Compound & Space group & Functional & Result \\
\hline
orthorhombic Sc$_{4}$GaGeO & Cmcm, No. 63 & r²SCAN & modulus of the germanium nuclear quadrupole coupling e²Qq/h 18.6 MHz; highest Ge NQR frequency 3.09 MHz; V$_{zz}$ at the O nucleus 3.80 ×10²¹ V/m²; EFG asymmetry parameter η at the O site 0.01; modulus of the oxygen nuclear quadrupole coupling e²Qq/h 2.35 MHz; highest O NQR frequency 0.706 MHz \\
tetragonal Sr$_{2}$NiPd$_{4}$As$_{3}$ & P$\bar{4}$m2, No. 115 & r²SCAN & average net Bader charge per Sr atom 1.42 e; average net Bader charge per Ni atom 0.07 e; average net Bader charge per Pd atom -0.43 e; average net Bader charge per As atom -0.40 e \\
orthorhombic CaNiGa & Pnma, No. 62 & r²SCAN & ε$_{2}$ at 3 eV excluding the intraband (Drude) term 9.2; ε$_{2}$ at 5 eV excluding the intraband (Drude) term 4.4 \\
Nb2PtZn3 & P63/mmc & r²SCAN & ε′(633 nm) -3.0; imaginary part of the dielectric constant at a wavelength of 633 nm 21 \\